## Fe₂Ga₅N₇ (space group Imm2, orthorhombic)
DFT (r2SCAN) results
compression modulus: 190 GPa

## AgSc₃₁Se₃₂S₁₆ (space group C2/m, monoclinic)
r2SCANh results
V/N: 23.3 Å3/atom

## Na₄CuCl₅ (space group C2/m, monoclinic)
r2SCANh results
V/N: 22.5 Å3/atom

## La₂ReO₄Cl₂ (space group Cmmm, orthorhombic)
r2SCAN+rVV10 results
shear modulus G: 24 GPa
elastic modulus: 66 GPa

## Al2GeS (space group I-42d), (102) surface
DFT (r2SCAN) results
surface energy: 0.82 J/m²

## Ba₂HgSe₂ (space group P4₂/mcm, tetragonal), start: r²SCAN
GW (G0W0@r2SCAN) results
theoretical energy gap: 2.35 eV

## In₃₁MoSe₄₀S₈ (space group P1, triclinic)
r2SCAN+rVV10 results
maximum local magnetic moment: 1.88 μ_B
magnetization: 0.00 T
energy change from FM to the most stable non-FM ordering: -2 meV per magnetic atom

## Si6N7 (space group P6/m)
DFT (r2SCAN) results
shear modulus G: 82 GPa
elastic modulus: 211 GPa

## Co13Ni16 (space group I-43m)
DFT (r2SCAN) results
V/N: 10.8 Å3/atom

## Ba₄Bi₂RhIrO₁₀ (space group C2, monoclinic)
DFT (r2SCAN) results
shear modulus G: 39 GPa
elastic modulus: 100 GPa

## Mg₂Ti₃O₈(0001) surface (space group P6₃mc, hexagonal)
DFT (r2SCAN) results
remark: may be polar
surface energy: 1.16 J/m²

## Be₃GePN₅ (space group Pna2₁, orthorhombic)
DFT (r2SCAN) results
net magnetization: 0.00 μB/atom

## BiInTe2 (space group Fd-3m)
r2SCAN+rVV10 results
heat of formation: -0.29 eV atom⁻¹

## Hf₂Zr₂Pb₂C₃(0001) surface (space group P3̄m1, trigonal), slab: large
BEEF-vdW, on RPBE's structures results
E_ads(O) from BEEF-vdW: 1.66 eV

## Sc₂Ti₁₁Mo₈Pt₃B₂₄ (space group Pmmm, orthorhombic)
DFT (r2SCAN) results
surface energy γ of the lowest-energy face in its most stable termination: 1.66 J/m²
plan-view Pt share of the lowest-surface-energy plane: 82 %

## CuMg₂GaTe₄ (space group I4̄2m, tetragonal)
r2SCAN+rVV10 results
shear modulus G: 18 GPa
elastic modulus: 47 GPa

## Cs16Ag7BiIn8Cl48 (space group Fm-3m)
DFT (r2SCAN) results
V/N: 29.7 Å3/atom

## Y₄GeTe₃ (space group Cmmm, orthorhombic)
DFT (r2SCAN) results
net magnetization: 0.00 μB/atom

## brucite-type Zn(OH)₂
r2SCAN+rVV10 results
compression modulus: 68 GPa

## SrHgS₂ (space group Pnnm, orthorhombic)
DFT (r2SCAN) results
shear modulus G: 15 GPa
elastic modulus: 39 GPa

## HgZn6O7 (space group P21), (001) surface
r2SCAN+rVV10 results
χ (semilocal DFT): 5.25 eV
E_vac − E_VBM (semilocal DFT): 6.21 eV

## Sc₃Sb₂Se (space group Immm, orthorhombic)
DFT (r2SCAN) results
net magnetization: 0.00 μB/atom

## BaSrCaH₄F₂ (space group I4mm, tetragonal)
DFT (r2SCAN) results
theoretical energy gap: 1.86 eV

## Zr₂₄Sn₇RuO₆₄ (space group P4̄3m, cubic)
hybrid DFT (HSE06) results
theoretical energy gap: 3.72 eV

## BaLaAg₁₀ (space group Pmmm, orthorhombic)
DFT (r2SCAN) results
mean energy for a set of vacant lattice sites: 0.81 eV

## OsAlSb(101) surface (space group Cmce, orthorhombic)
r2SCAN+rVV10 results
WF: 4.61 eV

## TaNbC2 (space group P63/mmc), neutral C vacancy
DFT (r2SCAN) results
vacancy-induced change in total magnetic moment: 0.00 μ_B

## RbAlTe₂ (space group C2/c, monoclinic)
hybrid DFT (HSE06) results
theoretical direct band gap: 3.09 eV
theoretical SOC-corrected band gap: 2.63 eV

## Ti₂PSe₂ (space group P3̄m1, trigonal), compare: mixture
BEEF-vdW results
formation energy calculated with the BEEF-vdW functional: -1.116 eV atom⁻¹
formation energy uncertainty from the BEEF-vdW ensemble: 0.129 eV atom⁻¹
ensemble error estimate for the energy with respect to the mixture of competing phases: 8 meV per atom
ensemble fraction with E < E(competing-phase mixture): 11 %

## Ga7Ti8IrO28 (space group P1)
hybrid DFT (HSE06) results
V/N: 12.5 Å3/atom

## InNb₂MoO₆ (space group Amm2, orthorhombic)
DFT (r2SCAN) results
compression modulus: 80 GPa

## Hf₅Nb₁₃Sn₈C₁₂ (space group P2/m, monoclinic), NM calculation
DFT (r2SCAN) results
density ρ: 9.18 g/cc
atomization energy per atom: 6.71 eV atom⁻¹
density of states at the Fermi level: 0.439 per eV per atom